Simulation summary

formula	space group	system	theory	remark	result
AuTl2	I4/mcm	-	GGA-PBE	-	density of states within about 0.2 eV of the Fermi level 0.397 states/eV per atom
Ru7Ir3	P3m1	-	r²SCAN	-	density of states within about 0.4 eV of the Fermi level 0.798 states/eV per atom
LiMnAsO4	I-4	-	GGA-PBE	-	volume 14 Å³/atom
CuAl3(110) slab	P4/mmm	film 5.9 angstroms in thickness	GGA-PBEsol	-	mean distance to the nearest neighbour 2.623 Å; distance between the film's outermost nuclei 4.192 Å; shortest distance between two atoms 2.500 Å
Pb2ZrTiO6	Amm2	-	HSEsol	-	theoretical band gap 3.2 eV
CdHg2Te3(11-20) slab	P3m1	film 6.9 angstroms in thickness	DFT-LDA	-	electron affinity 4.1 eV
C15 TiCo2	Fd-3m	Sc substituting for Ti, 12.5% Sc	GGA-PBEsol	-	density of states within about 0.4 eV of the Fermi level 1.382 states/eV per atom
ZrTaNbMo3C6	Pm	-	GGA-PBEsol	doubtful: the cell and its end members may not have kept one structure	energy of mixing from ZrTa2Mo3C6 and ZrNb2Mo3C6 in the P2/m structure -0.480 meV/atom